According to DFT (PBEsol), a neutral vacant silicon site (VSi) in rhombohedral ordered Sn0.25Si0.25Ge0.5 (R3m) (28-atom supercell, referenced to the pure elements) has a formation enthalpy of 0.8 eV. According to PET-OMat-S (machine-learned potential), a neutral Bi-on-Te antisite (next to 3 Ge) in a sheet of GeBi2Te4 (under +1% of biaxial strain in its plane, 28-atom cell, from the pure elements) has a formation enthalpy of 0.9 eV. At the MACE-MPA-0+D3(BJ) (machine-learned potential) level, a neutral vacant yttrium site (VY) in orthorhombic LaYAl2O6 (Imm2) (40-atom supercell, referenced to the pure elements) shows a formation enthalpy of 11.9 eV. At the DFT (PBEsol) level, a neutral Ge vacancy in LaAlGe (I41md) (30-atom cell, from the pure elements) (remark: doubtful: it includes the strain energy of another functional's geometry) shows a formation enthalpy of 2.3 eV. According to DFT (PBE), a neutral Cu vacancy (5-fold site) in LiCuO (C2/m) (24-atom cell, from the pure elements) has a formation enthalpy of 0.4 eV. At the rev-vdW-DF2 level, a neutral hydrogen interstitial (H_i) in rock-salt ZrN (Fm-3m) (Zr-rich limit, 32-atom supercell) (remark: doubtful: it includes the strain energy of another functional's geometry) shows a formation enthalpy of 1.6 eV. According to DFT-LDA, a neutral titanium-on-tantalum antisite defect (TiTa) in orthorhombic TiTaAl6 (Cmmm) (32-atom supercell, referenced to the pure elements) (remark: doubtful: it includes the strain energy of another functional's geometry) has a formation enthalpy of -0.3 eV. At the r2SCAN+rVV10 level, a neutral vacant sulfur site (VS) (site 2 of 2) in trigonal Pt2S2SeTe (P3m1) (24-atom supercell, referenced to the pure elements) (remark: doubtful: it includes the strain energy of another functional's geometry) shows a formation enthalpy of 1.9 eV.